Compound & Symmetry & Case & Method & Remark & Result \\
\hline
Al & #225 & B bound to a monovacancy, equilibrated vacancies, P_B$_{2}$H$_{6}$ = P_H$_{2}$ = 1 bar, provided no compound phase forms & PBEsol on rescaled r2SCAN geometries & not checked against measurements & log10 of the solubility in B atoms per host atom (100 °C) -20.9; log10 of the solubility in B atoms per host atom (400 °C) -8.9; log10 of the solubility in B atoms per host atom (800 °C) -3.2 \\
Ti & #194 & interstitial B, B$_{2}$H$_{6}$/H$_{2}$ atmosphere at 1 bar per gas, in the absence of compound formation & RPBE on rescaled r2SCAN geometries & the same calculation in r2SCAN missed its lab check on heats of solution; beyond the dilute limit, so only a formal value & log10 of the solubility in B atoms per host atom (100 °C) 10.2; log10 of the solubility in B atoms per host atom (400 °C) 8.0; log10 of the solubility in B atoms per host atom (800 °C) 7.0 \\
NiAl & #221 & interstitial B, B$_{2}$H$_{6}$/H$_{2}$ atmosphere at 1 bar per gas, in the absence of compound formation & PBEsol on rescaled r2SCAN geometries & not checked against measurements & log10 of the solubility in B atoms per host atom (100 °C) -30.8; log10 of the solubility in B atoms per host atom (400 °C) -14.8; log10 of the solubility in B atoms per host atom (800 °C) -7.2 \\
W & #229 & B bound to a monovacancy, equilibrated vacancies, P_B$_{2}$H$_{6}$ = P_H$_{2}$ = 1 bar, provided no compound phase forms & r²SCAN & not checked against measurements & log10 of the solubility in B atoms per host atom (100 °C) -31.4; log10 of the solubility in B atoms per host atom (400 °C) -14.5; log10 of the solubility in B atoms per host atom (800 °C) -6.5 \\
CuAl$_{2}$ & #140 & interstitial B, B$_{2}$H$_{6}$/H$_{2}$ atmosphere at 1 bar per gas, in the absence of compound formation & r2SCAN+rVV10 on rescaled r2SCAN geometries & not checked against measurements & log10 of the solubility in B atoms per host atom (100 °C) -7.3 \\
Ru & #194 & interstitial B, B$_{2}$H$_{6}$/H$_{2}$ atmosphere at 1 bar per gas, in the absence of compound formation & PBEsol on rescaled r2SCAN geometries & the same calculation in r2SCAN missed its lab check on heats of solution; beyond the dilute limit, so only a formal value & log10 of the solubility in B atoms per host atom (400 °C) -1.8; log10 of the solubility in B atoms per host atom (800 °C) 0.8 \\
Rh & #225 & B bound to a monovacancy, equilibrated vacancies, P_B$_{2}$H$_{6}$ = P_H$_{2}$ = 1 bar, provided no compound phase forms & RPBE on rescaled r2SCAN geometries & not checked against measurements; beyond the dilute limit, so only a formal value & log10 of the solubility in B atoms per host atom (400 °C) -0.5; log10 of the solubility in B atoms per host atom (800 °C) 2.1 \\
TiN & Fm-3m & interstitial B, under 1 bar each of B2H6 and H2, if no compound forms & r2SCAN+rVV10 on rescaled r2SCAN geometries & not checked against measurements & log10 of the solubility in B atoms per host atom (100 °C) -65.6; log10 of the solubility in B atoms per host atom (400 °C) -33.9; log10 of the solubility in B atoms per host atom (800 °C) -19.1 \\
Mo & #229 & interstitial B, B$_{2}$H$_{6}$/H$_{2}$ atmosphere at 1 bar per gas, in the absence of compound formation & r²SCAN & this method missed its lab check on heats of solution & log10 of the solubility in B atoms per host atom (100 °C) -16.8; log10 of the solubility in B atoms per host atom (400 °C) -6.9; log10 of the solubility in B atoms per host atom (800 °C) -2.1 \\
TiAl & P4/mmm & interstitial B, under 1 bar each of B2H6 and H2, if no compound forms & PBEsol on rescaled r2SCAN geometries & not checked against measurements; run without spin, though r2SCAN would give the crystal moments; beyond the dilute limit, so only a formal value & log10 of the solubility in B atoms per host atom (100 °C) 5.8; log10 of the solubility in B atoms per host atom (400 °C) 5.3; log10 of the solubility in B atoms per host atom (800 °C) 5.2 \\
Ir & #225 & B bound to a monovacancy, equilibrated vacancies, P_B$_{2}$H$_{6}$ = P_H$_{2}$ = 1 bar, provided no compound phase forms & PBEsol on rescaled r2SCAN geometries & not checked against measurements & log10 of the solubility in B atoms per host atom (100 °C) -14.4; log10 of the solubility in B atoms per host atom (400 °C) -5.3 \\
TiSi & Pnma & interstitial B, under 1 bar each of B2H6 and H2, if no compound forms & RPBE on rescaled r2SCAN geometries & not checked against measurements; beyond the dilute limit, so only a formal value & log10 of the solubility in B atoms per host atom (800 °C) -1.1 \\